Simulation summary

crystal, symmetry, theory, enthalpy of formation [eV/atom]
GaSc₃InN₅, Imm2, HSE06, -1.17
Ti₂TaC₃, P3̄m1, HSE06, -0.98